Relaxed structures from a DFT study of interstitial C near the interface of amorphous Al2O3 on amorphous InGaZn4O7

They can include metastable forms and reference structures, such as a clean host or a free molecule. Learned potentials proposed many of the starting structures, and made any amorphous part.

A periodic cell (Al52CGa11In11O155Zn44, charge +2), relaxed in r2SCAN:
274
Lattice="11 0 0 0 11 0 0 0 25.5228" pbc="T T T"
Al 3.613 1.351 0.004
Zn 3.584 4.413 0.003
Zn 0.538 1.34 0.129
O 5.608 3.975 0.141
Zn 10.431 7.896 0.061
O 8.494 7.646 0.223
Al 10.699 4.595 0.304
Zn 5.138 8.564 0.326
Zn 2.292 7.013 0.406
Ga 6.643 0.482 0.469
In 7.379 5.669 0.508
O 6.997 9.705 0.529
O 3.322 8.931 0.724
Zn 8.619 2.314 1.351
O 3.088 5.607 1.426
O 6.049 7.131 1.461
O 3.959 1.931 1.645
O 10.424 1.582 1.796
O 7.778 4.033 1.992
O 6.858 1.339 2.084
O 10.961 4.517 2.052
O 1.266 7.678 2.071
In 7.757 8.493 2.065
In 5.721 3.153 2.252
Zn 4.506 6.445 2.46
Zn 1.402 5.721 2.557
Zn 2.635 9.033 2.56
O 9.539 9.524 2.801
Zn 10.833 0.019 2.853
Ga 3.048 1.189 3.086
Zn 0.221 2.897 3.083
O 8.397 6.574 3.079
O 1.864 10.747 3.128
Zn 10.866 8.094 3.28
O 4.856 4.733 3.439
C 9.566 6.679 3.589
O 6.947 9.615 3.611
O 3.897 7.93 3.657
O 2.025 2.593 3.753
Zn 6.54 0.803 3.982
In 8.398 4.175 4.033
O 4.559 1.218 4.139
O 6.823 2.833 4.359
O 1.911 5.536 4.489
O 9.842 5.775 4.476
Zn 5.429 8.823 4.516
Ga 8.69 9.94 4.542
O 10.308 0.065 4.808
O 10.15 3.17 4.813
In 3.253 3.894 4.765
Zn 5.689 5.635 4.981
O 0.873 8.374 4.951
Zn 2.593 7.392 5.07
Zn 1.021 10.301 5.323
O 7.774 0.278 5.481
O 8.894 8.358 5.52
In 0.343 4.716 5.701
O 7.535 5.176 5.731
O 6.09 7.355 5.705
Zn 4.248 0.498 5.862
Zn 9.442 1.47 6.008
O 5.092 9.797 6.13
O 4.638 4.442 6.166
Ga 7.806 6.988 6.248
O 2.419 0.197 6.278
In 6.479 3.21 6.418
O 1.843 3.564 6.65
In 10.612 7.994 6.696
O 3.184 7.771 6.875
Zn 6.657 10.753 6.984
O 5.459 1.426 7.13
Zn 1.536 1.635 7.09
O 8.221 2.389 7.286
O 0.416 6.119 7.292
Zn 5.173 8.259 7.4
O 0.648 9.549 7.478
O 10.723 1.498 7.621
Zn 2.646 9.578 7.567
O 8.803 7.149 7.824
Zn 4.635 5.079 8.037
Zn 2.232 6.752 8.189
O 6.14 3.945 8.421
Ga 1.947 3.82 8.538
O 6.662 9.512 8.456
Zn 4.248 1.182 8.648
Zn 9.714 2.886 8.593
O 5.553 6.722 8.561
Zn 0.012 10.893 8.707
O 2.563 2.117 8.901
Zn 7.019 2.256 8.906
Zn 10.146 5.76 8.944
O 3.825 10.284 8.934
O 3.034 5.159 9.113
Zn 7.134 5.509 9.155
O 0.347 4.035 9.375
O 8.746 4.487 9.367
In 8.263 8.568 9.434
O 9.514 10.188 9.73
O 2.221 7.805 9.753
O 5.697 1.323 10.021
O 8.593 2.044 10.147
Zn 5.645 10.219 10.139
O 10.36 7.16 10.259
O 1.15 10.989 10.297
Zn 5.426 7.256 10.419
O 7.445 7.006 10.533
In 2.806 9.605 10.733
Ga 8.561 0.376 10.889
In 2.143 1.701 11.02
Ga 1.02 7.283 11.027
Ga 8.43 3.674 11.169
O 7.267 10.156 11.25
O 6.598 3.932 11.339
Zn 3.418 5.103 11.282
O 4.713 8.825 11.264
Ga 5.403 2.5 11.408
Zn 0.396 4.409 11.358
O 3.694 3.191 11.465
Zn 10.782 10.018 11.481
O 3.498 0.312 11.811
Zn 8.965 6.909 11.808
O 9.61 4.94 11.861
O 1.671 5.794 12.005
O 4.899 6.125 11.97
O 1.184 8.807 12.046
O 0.691 2.674 12.139
O 9.723 0.407 12.289
O 9.414 8.635 12.643
Zn 6.455 5.323 12.786
O 8.439 2.651 12.889
Zn 4.734 7.831 13.018
Zn 7.764 9.557 13.047
O 5.651 1.615 13.109
Ga 10.176 2.007 13.174
Al 4.133 0.533 13.415
O 8 6.224 13.622
Zn 0.011 8.574 13.714
Zn 9.662 5.267 13.828
O 2.991 7.534 13.86
Al 1.986 6.079 14.024
Ga 7.099 2.427 14.12
Zn 1.579 2.693 14.148
Zn 4.311 3.28 14.082
O 6.347 8.317 14.095
O 2.709 4.434 14.192
O 0.2 6.655 14.209
O 3.208 1.679 14.266
O 6.174 4.077 14.324
O 4.232 9.978 14.317
O 0.255 1.23 14.389
O 10.5 3.689 14.393
O 7.208 10.646 14.573
O 1.242 9.617 14.834
Al 2.861 8.918 14.932
Al 7.576 7.314 14.98
Al 5.792 9.765 15.241
Al 0.375 10.996 15.551
O 7.805 1.891 15.744
O 9.072 7.808 15.824
Al 8.136 0.183 15.948
O 9.715 10.411 15.921
O 4.339 5.7 15.976
O 1.802 6.009 15.961
Al 0.161 6.71 16.044
O 4.584 3.255 16.143
Al 10.746 3.755 16.114
Al 2.945 4.451 16.131
Al 5.888 4.778 16.055
O 1.487 3.257 16.244
O 6.827 6.369 16.234
O 5.33 0.159 16.524
O 10.088 5.4 16.561
O 3.203 8.408 16.572
O 6.415 8.907 16.672
O 7.387 4.144 16.971
Al 9.736 8.966 16.955
O 0.882 0.535 17.066
Al 4.831 1.783 17.08
O 0.334 8.189 17.057
O 9.843 2.837 17.242
Al 3.522 6.505 17.384
Al 1.603 1.999 17.523
Al 7.95 2.516 17.519
Al 8.53 5.37 17.519
O 7.747 0.044 17.701
Al 6.433 7.468 17.785
Al 1.929 8.65 17.806
O 3.277 1.536 17.905
O 3.064 4.741 17.908
Al 6.095 10.255 17.947
O 6.157 2.324 18.181
O 5.034 6.556 18.406
O 7.792 6.612 18.561
O 2.432 7.201 18.607
O 9.47 9.434 18.651
O 2.228 10.037 18.807
O 1.084 2.947 18.919
O 5.984 8.83 19.044
O 8.761 1.914 19.113
Al 10.183 3.073 19.096
O 9.175 4.582 19.071
Al 8.945 0.15 19.223
Al 3.334 0.347 19.211
O 5.091 0.132 19.288
Al 2.502 4.192 19.458
Al 5.745 3.097 19.692
O 6.457 4.69 20.038
Al 5.192 5.928 20.046
Al 10.006 8.505 20.038
O 3.942 3.108 20.064
O 1.133 5.309 20.051
Al 8.192 5.625 20.13
O 0.732 8.418 20.116
O 10.678 0.26 20.233
Al 2.021 6.972 20.309
Al 1.192 10.154 20.373
O 9.361 6.99 20.46
Al 5.033 8.653 20.528
O 7.76 10.789 20.541
O 3.57 5.584 20.612
Al 6.106 0.339 20.808
O 2.456 0.442 20.75
O 10.513 3.037 20.946
O 3.31 8.349 20.953
O 5.902 2.057 21.119
O 5.861 7.168 21.142
Al 0.564 4.371 21.396
Al 10.749 1.427 21.645
O 9.544 9.186 21.64
O 5.306 9.988 21.632
Al 4.244 2.614 21.794
O 2.18 3.764 22.014
O 8.388 5.531 22.002
O 1.83 6.665 22.124
Al 9.055 7.27 22.18
Al 8.39 10.463 22.213
O 0.974 10.07 22.306
Al 2.361 0.318 22.536
O 9.255 1.087 22.52
Al 3.286 5.337 22.468
Al 2.981 8.077 22.725
O 3.964 1.148 22.752
O 4.697 4.062 22.764
O 1.078 1.605 22.916
O 10.804 4.841 22.946
O 6.846 0.305 22.996
Al 5.969 7.219 23.003
O 7.652 7.901 22.986
O 4.212 6.826 23.118
Al 8.987 4.555 23.299
O 10.445 7.508 23.317
Al 10.624 9.351 23.288
O 7.57 3.358 23.358
Al 5.071 10.577 23.352
Al 7.913 1.64 23.523
O 3.262 9.856 23.46
Al 1.658 3.26 23.737
Al 0.869 6.351 23.651
Al 6.039 4.186 23.894
O 8.957 9.904 23.895
O 5.768 8.845 24.047
O 2.286 5.091 24.065
O 6.504 5.857 24.091
O 1.981 7.862 24.241
Al 7.676 8.851 24.518
O 3.047 2.757 24.728
O 0.38 3.164 25.043
O 0.311 9.564 25.012
Al 2.148 9.584 24.981
O 5.05 0.423 25.057
O 9.075 4.75 25.086
O 8.021 1.463 25.252
O 0.362 6.18 25.429
O 2.167 0.33 25.512

A periodic cell (Al52CGa11In11O155Zn44, charge +2), relaxed in r2SCAN:
274
Lattice="11 0 0 0 11 0 0 0 25.5228" pbc="T T T"
Al 3.579 1.352 0.014
O 5.562 3.864 0.12
Zn 0.551 1.327 0.167
In 7.369 5.973 0.183
O 8.559 7.777 0.247
Al 10.66 4.575 0.335
Zn 2.266 6.939 0.33
Zn 5.008 8.745 0.304
Zn 10.572 7.921 0.449
Ga 6.611 0.572 0.473
O 7.048 9.826 0.54
O 3.158 8.847 0.765
O 5.965 7.361 1.334
O 3.062 5.611 1.416
Zn 8.726 2.04 1.474
O 3.952 1.836 1.686
O 10.498 1.487 1.894
O 6.901 1.458 2.108
O 10.929 4.44 2.116
C 7.854 5.25 2.14
O 0.903 7.571 2.118
In 7.683 8.512 2.064
In 5.584 3.169 2.212
Zn 4.509 6.56 2.357
O 8.008 4.02 2.543
Zn 1.412 5.66 2.587
Zn 2.405 8.881 2.617
Zn 10.776 10.783 2.828
O 8.228 6.172 2.925
O 9.556 9.209 2.914
O 1.709 10.646 3.034
Ga 3.053 0.925 3.062
Zn 0.411 2.804 3.157
O 5.037 4.925 3.279
O 3.842 7.931 3.614
O 6.961 9.607 3.627
Zn 10.703 7.748 3.673
O 2.236 2.44 3.808
O 4.45 0.04 3.851
Zn 6.337 0.693 3.905
O 5.562 2.583 4.372
In 9.086 4.657 4.367
O 2.186 5.457 4.42
Zn 5.259 9.012 4.466
Ga 8.633 9.958 4.584
In 3.571 3.802 4.655
O 10.253 0.057 4.785
O 10.456 3.222 4.91
Zn 5.771 5.78 4.868
O 10.353 6.195 4.927
O 1.021 8.375 4.981
Zn 2.719 7.333 5.115
O 7.691 0.392 5.38
Zn 0.961 10.292 5.39
O 6.197 7.462 5.617
O 8.965 8.449 5.589
Zn 4.25 0.498 5.749
O 7.586 5.191 5.664
In 0.716 4.827 5.811
Zn 9.473 1.476 5.991
O 4.724 4.67 6.117
O 2.42 0.231 6.243
Ga 7.874 7.057 6.22
O 5.087 9.803 6.223
In 6.412 3.231 6.305
O 2.055 3.555 6.739
In 10.716 7.862 6.686
O 3.276 7.751 6.909
O 5.376 1.466 7.044
Zn 6.648 10.819 6.955
Zn 1.577 1.671 7.108
O 8.214 2.468 7.136
Zn 5.271 8.26 7.38
O 0.696 9.512 7.45
O 0.632 6.128 7.506
Zn 2.734 9.594 7.502
O 10.741 1.483 7.609
O 8.847 7.091 7.816
Zn 4.708 5.15 8.008
O 6.22 3.999 8.326
Zn 2.377 6.781 8.289
O 6.771 9.586 8.433
Zn 4.274 1.161 8.624
Zn 9.767 2.885 8.56
Ga 2.066 3.821 8.619
O 5.657 6.767 8.551
Zn 0.082 10.857 8.69
Zn 7.059 2.337 8.85
O 3.869 10.27 8.932
O 2.608 2.092 8.958
Zn 7.266 5.562 9.038
Zn 10.287 5.723 9.023
O 3.174 5.144 9.189
O 8.831 4.474 9.331
O 0.445 3.988 9.435
In 8.338 8.571 9.382
O 9.574 10.184 9.727
O 2.343 7.769 9.872
O 5.745 1.357 9.962
O 8.618 2.046 10.086
Zn 5.707 10.227 10.105
O 10.433 7.166 10.293
O 1.199 10.974 10.292
Zn 5.516 7.269 10.426
O 7.526 7.018 10.497
In 2.869 9.611 10.739
Ga 8.604 0.386 10.857
In 2.171 1.694 11.044
Ga 8.464 3.669 11.14
Ga 1.079 7.289 11.091
O 6.634 3.922 11.31
Zn 3.479 5.112 11.286
O 4.79 8.841 11.265
O 7.296 10.201 11.253
Ga 5.441 2.485 11.388
Zn 0.448 4.397 11.408
O 3.74 3.192 11.539
Zn 10.824 10.022 11.477
O 3.545 0.319 11.81
O 9.641 4.932 11.844
Zn 9.005 6.927 11.802
O 1.715 5.785 12.05
O 4.954 6.14 11.967
O 1.22 8.83 12.083
O 0.738 2.664 12.184
O 9.773 0.431 12.252
O 9.431 8.649 12.656
Zn 6.494 5.306 12.767
O 8.453 2.641 12.867
Zn 4.753 7.837 13.01
Zn 7.773 9.569 13.034
O 5.681 1.606 13.099
Ga 10.191 2.01 13.18
Al 4.168 0.533 13.418
O 8.022 6.225 13.607
Zn 0.021 8.584 13.725
Zn 9.682 5.273 13.812
O 3.015 7.533 13.869
Zn 4.313 3.286 14.028
Al 2.006 6.079 14.029
Ga 7.114 2.426 14.107
O 6.366 8.316 14.094
Zn 1.599 2.668 14.167
O 2.715 4.43 14.212
O 0.214 6.656 14.215
O 3.233 1.668 14.276
O 6.182 4.073 14.31
O 4.245 9.973 14.314
O 0.244 1.232 14.418
O 10.49 3.689 14.39
O 7.217 10.645 14.575
Al 2.872 8.921 14.934
O 1.25 9.618 14.856
Al 7.589 7.306 14.968
Al 5.804 9.757 15.232
Al 0.369 10.988 15.566
O 7.801 1.893 15.744
O 9.071 7.805 15.827
O 9.709 10.408 15.936
Al 8.134 0.187 15.952
Al 5.886 4.772 16.041
O 4.348 5.707 15.976
O 1.818 6.023 15.974
Al 0.167 6.708 16.048
O 4.583 3.257 16.133
Al 10.737 3.755 16.107
Al 2.963 4.443 16.122
O 1.481 3.259 16.241
O 6.844 6.361 16.229
O 5.324 0.164 16.518
O 10.085 5.401 16.563
O 3.202 8.416 16.581
O 6.397 8.904 16.675
O 7.372 4.138 16.972
Al 9.726 8.96 16.962
O 0.87 0.528 17.084
Al 4.819 1.786 17.074
O 0.325 8.188 17.064
O 9.836 2.836 17.237
Al 3.502 6.512 17.37
Al 1.589 1.999 17.513
Al 7.935 2.516 17.521
Al 8.508 5.38 17.503
O 7.728 0.045 17.702
Al 6.417 7.468 17.782
Al 1.918 8.655 17.803
O 3.261 1.535 17.901
O 3.064 4.743 17.897
Al 6.072 10.254 17.936
O 6.136 2.326 18.197
O 5.012 6.572 18.409
O 7.767 6.606 18.564
O 2.411 7.203 18.607
O 9.447 9.43 18.657
O 2.196 10.032 18.825
O 1.073 2.946 18.909
O 5.97 8.839 19.047
O 8.758 1.91 19.106
Al 10.169 3.077 19.081
O 9.155 4.58 19.062
Al 8.923 0.147 19.216
Al 3.293 0.351 19.215
O 5.05 0.122 19.279
Al 2.479 4.188 19.425
Al 5.702 3.11 19.701
O 1.128 5.295 20.043
O 3.894 3.116 20.052
O 6.426 4.7 20.054
Al 8.173 5.612 20.128
Al 5.175 5.954 20.052
O 0.694 8.403 20.139
Al 9.967 8.497 20.051
O 10.656 0.24 20.258
Al 1.996 6.967 20.305
Al 1.168 10.131 20.397
O 9.312 6.985 20.468
Al 4.994 8.685 20.519
O 7.731 10.825 20.541
O 3.559 5.604 20.627
O 2.428 0.43 20.775
Al 6.069 0.358 20.778
O 10.507 3.035 20.931
O 3.269 8.375 20.952
O 5.829 2.059 21.125
O 5.832 7.21 21.152
Al 0.575 4.35 21.386
Al 10.732 1.431 21.641
O 9.469 9.17 21.642
O 5.286 10.016 21.633
Al 4.143 2.623 21.791
O 2.182 3.737 22.029
O 8.383 5.511 22.012
O 1.795 6.649 22.118
Al 9.005 7.268 22.192
Al 8.391 10.508 22.196
O 0.942 10.038 22.353
O 9.233 1.131 22.512
Al 3.262 5.357 22.474
Al 2.321 0.309 22.567
Al 2.91 8.1 22.715
O 3.917 1.158 22.786
O 4.642 4.048 22.772
O 1.041 1.605 22.927
O 10.822 4.78 22.95
O 6.835 0.323 23.037
Al 5.904 7.279 22.996
O 4.155 6.879 23.126
O 7.63 7.847 23.107
O 7.546 3.348 23.344
Al 9.005 4.505 23.272
O 10.406 7.481 23.285
Al 5.05 10.608 23.346
Al 10.591 9.298 23.352
Al 7.912 1.646 23.547
O 3.237 9.852 23.484
Al 0.798 6.357 23.644
Al 1.601 3.27 23.753
Al 5.996 4.111 23.881
O 8.956 9.96 23.875
O 6.343 5.818 23.989
O 2.264 5.104 24.072
O 5.753 8.914 24.061
O 1.897 7.872 24.217
Al 7.682 8.951 24.541
O 2.97 2.758 24.779
Al 2.085 9.572 24.992
O 5.02 0.426 25.082
O 0.336 3.139 25.084
O 9.059 4.735 25.052
O 0.262 9.553 25.086
O 8.025 1.528 25.287
O 0.329 6.148 25.432
O 2.155 0.314 25.503
Zn 3.569 4.42 25.502

A periodic cell (Al52CGa11In11O155Zn44, charge +2), relaxed in r2SCAN:
274
Lattice="11 0 0 0 11 0 0 0 25.5228" pbc="T T T"
Al 3.607 1.325 0.017
Zn 0.529 1.322 0.123
O 5.604 3.965 0.144
Zn 3.591 4.362 0.076
Zn 2.397 6.817 0.12
Al 10.629 4.597 0.329
O 8.517 7.639 0.336
Zn 5.02 8.592 0.293
Ga 6.667 0.53 0.448
In 7.315 5.73 0.47
Zn 10.55 7.898 0.487
O 7.017 9.756 0.513
O 3.159 8.784 0.71
Zn 8.626 2.367 1.341
O 2.992 5.616 1.429
O 5.957 7.189 1.369
O 3.978 1.855 1.676
O 10.417 1.575 1.797
O 6.922 1.445 2.037
O 7.782 4.176 2.064
O 10.764 4.498 2.149
In 7.67 8.568 2.083
In 5.695 3.18 2.24
O 0.728 7.597 2.17
Zn 1.333 5.75 2.536
Zn 4.432 6.557 2.456
Zn 2.254 8.868 2.475
Zn 10.677 10.874 2.697
O 9.545 9.281 2.9
Ga 3.073 0.94 3.022
O 1.67 10.676 2.996
Zn 0.378 2.725 3.134
O 4.797 4.817 3.275
O 3.622 7.974 3.536
O 7.017 9.852 3.574
In 9.028 4.572 3.693
O 4.455 0.052 3.835
O 2.198 2.417 3.784
O 7.527 7.122 3.761
Zn 10.615 7.84 3.766
Zn 6.444 0.742 3.883
Zn 5.142 9.11 4.204
O 5.846 2.578 4.344
O 1.954 5.502 4.422
C 6.46 7.474 4.422
Ga 8.704 10.026 4.595
O 10.332 0.144 4.704
In 3.331 3.881 4.726
Zn 5.925 5.252 4.748
O 10.32 3.257 4.757
O 9.996 6.162 4.782
Zn 2.651 7.352 5.109
O 0.964 8.413 5.062
Zn 1.105 10.374 5.054
O 7.72 4.862 5.363
O 7.809 0.421 5.474
O 9.085 8.543 5.649
O 6.548 7.199 5.7
Zn 4.324 0.364 5.766
In 0.439 4.821 5.756
Ga 8.437 6.697 5.883
Zn 9.524 1.513 5.982
O 4.701 4.56 6.085
O 5.256 9.657 6.086
O 2.457 0.162 6.178
In 6.541 3.063 6.295
O 1.92 3.562 6.628
In 10.796 8.059 6.838
O 3.308 7.756 6.872
Zn 6.737 10.743 6.944
O 5.417 1.361 7.022
Zn 1.624 1.614 7.041
O 8.287 2.393 7.259
O 0.632 6.162 7.384
Zn 5.298 8.279 7.421
Zn 2.734 9.58 7.506
O 10.802 1.503 7.589
O 8.953 6.937 7.699
O 0.805 9.517 7.744
Zn 4.738 5.101 7.952
O 6.276 3.986 8.236
Zn 2.407 6.757 8.236
Ga 2.045 3.804 8.518
O 5.646 6.739 8.517
O 6.785 9.544 8.454
Zn 4.309 1.158 8.612
Zn 9.797 2.878 8.583
Zn 0.068 10.958 8.756
O 2.619 2.084 8.877
Zn 7.108 2.361 8.907
Zn 7.29 5.571 8.949
O 3.921 10.25 8.895
Zn 10.286 5.719 8.95
O 3.175 5.104 9.101
O 8.828 4.478 9.348
In 8.415 8.506 9.254
O 0.449 4.013 9.381
O 9.544 10.18 9.731
O 5.763 1.376 9.946
O 2.399 7.713 9.851
O 8.676 2.052 10.134
Zn 5.737 10.221 10.128
O 10.442 7.181 10.213
O 1.217 0.003 10.333
O 7.556 7.033 10.424
Zn 5.54 7.255 10.394
In 2.88 9.599 10.697
Ga 8.596 0.383 10.888
In 2.215 1.71 11.027
Ga 1.088 7.274 11.036
Ga 8.481 3.689 11.149
Zn 3.484 5.122 11.227
O 4.796 8.818 11.239
O 6.646 3.915 11.306
Ga 5.453 2.48 11.389
Zn 0.458 4.393 11.372
O 7.235 10.31 11.352
O 3.751 3.199 11.478
Zn 10.83 10.017 11.475
O 3.601 0.311 11.761
O 9.665 4.96 11.836
Zn 9.007 6.928 11.761
O 4.967 6.13 11.936
O 1.722 5.779 12.017
O 1.229 8.808 12.037
O 0.742 2.663 12.151
O 9.783 0.411 12.272
O 9.437 8.633 12.632
Zn 6.491 5.296 12.766
O 8.476 2.661 12.882
Zn 4.762 7.83 12.986
Zn 7.787 9.56 13.048
O 5.688 1.62 13.104
Ga 10.208 2.005 13.165
Al 4.183 0.52 13.388
O 8.025 6.221 13.595
Zn 0.037 8.563 13.696
Zn 9.694 5.28 13.804
O 3.03 7.525 13.86
Zn 4.327 3.266 14.042
Al 2.023 6.07 14.019
Ga 7.132 2.426 14.111
O 6.365 8.306 14.093
O 3.222 1.66 14.212
Zn 1.599 2.682 14.151
O 2.731 4.423 14.206
O 0.236 6.651 14.216
O 6.192 4.07 14.315
O 4.251 9.972 14.304
O 0.249 1.246 14.423
O 10.524 3.705 14.383
O 7.22 10.63 14.591
O 1.255 9.613 14.82
Al 2.878 8.916 14.921
Al 7.59 7.296 14.962
Al 5.802 9.747 15.237
Al 0.38 10.98 15.547
O 7.809 1.884 15.749
O 9.068 7.806 15.822
O 9.721 10.408 15.934
Al 8.141 0.177 15.959
Al 5.899 4.765 16.042
O 4.357 5.686 15.986
O 1.839 6.01 15.978
Al 0.191 6.698 16.049
O 4.583 3.232 16.127
Al 10.752 3.748 16.106
Al 2.972 4.424 16.127
O 1.495 3.244 16.244
O 6.848 6.352 16.226
O 5.322 0.149 16.528
O 10.102 5.398 16.567
O 3.202 8.415 16.571
O 6.384 8.889 16.682
O 7.385 4.13 16.97
Al 9.736 8.955 16.954
O 0.909 0.5 17.063
Al 4.827 1.77 17.081
O 0.338 8.187 17.053
O 9.85 2.829 17.237
Al 3.499 6.494 17.371
Al 1.601 1.978 17.512
Al 7.949 2.51 17.522
Al 8.524 5.369 17.504
O 7.733 0.025 17.707
Al 6.417 7.454 17.783
Al 1.93 8.656 17.801
O 3.274 1.528 17.918
O 3.071 4.721 17.908
Al 6.077 10.239 17.948
O 6.145 2.317 18.194
O 5.009 6.563 18.413
O 7.769 6.591 18.561
O 2.405 7.192 18.6
O 9.466 9.421 18.653
O 2.212 10.023 18.838
O 1.08 2.92 18.912
O 8.768 1.895 19.105
Al 10.181 3.061 19.089
O 9.161 4.564 19.065
O 5.981 8.822 19.059
Al 8.928 0.132 19.225
Al 3.308 0.343 19.234
O 5.066 0.115 19.299
Al 2.479 4.163 19.437
Al 5.711 3.09 19.7
O 6.426 4.683 20.045
O 1.121 5.271 20.046
Al 9.985 8.492 20.047
O 3.902 3.093 20.081
Al 8.175 5.606 20.12
Al 5.17 5.93 20.051
O 0.71 8.396 20.152
O 10.668 0.232 20.259
Al 1.997 6.944 20.3
Al 1.173 10.127 20.404
O 9.333 6.974 20.451
Al 5.008 8.655 20.529
O 7.742 10.794 20.548
O 3.553 5.581 20.627
Al 6.086 0.332 20.809
O 2.43 0.421 20.789
O 10.517 3.017 20.944
O 3.28 8.343 20.949
O 5.864 2.047 21.13
O 5.824 7.17 21.165
Al 0.557 4.351 21.408
O 9.489 9.159 21.643
O 5.282 9.986 21.642
Al 10.739 1.411 21.658
Al 4.205 2.604 21.809
O 8.357 5.526 21.996
O 2.159 3.76 22.069
O 1.792 6.62 22.116
Al 9.003 7.277 22.167
Al 8.384 10.462 22.219
O 0.932 10.052 22.374
O 9.236 1.089 22.515
Al 3.255 5.34 22.48
Al 2.329 0.308 22.578
Al 2.923 8.082 22.701
O 3.931 1.148 22.791
O 4.66 4.056 22.777
O 6.83 0.305 23.006
O 1.047 1.605 22.966
O 10.776 4.803 22.962
Al 5.925 7.238 23.019
O 7.624 7.875 23.046
O 4.159 6.851 23.152
O 7.537 3.361 23.336
Al 8.95 4.556 23.294
O 10.381 7.475 23.291
Al 10.589 9.288 23.372
Al 5.058 10.57 23.361
Al 7.896 1.649 23.502
O 3.244 9.839 23.477
Al 0.76 6.355 23.626
Al 1.634 3.271 23.783
Al 6.013 4.175 23.882
O 8.942 9.903 23.906
O 2.287 5.119 24.109
O 6.447 5.85 24.076
O 5.743 8.859 24.066
O 1.866 7.882 24.167
Al 7.69 8.843 24.559
O 3.019 2.749 24.782
Al 2.082 9.558 24.973
O 5.048 0.41 25.073
O 0.382 3.182 25.12
O 9.017 4.731 25.092
O 0.259 9.536 25.11
O 8.05 1.504 25.228
O 0.337 6.146 25.432
O 2.16 0.305 25.503
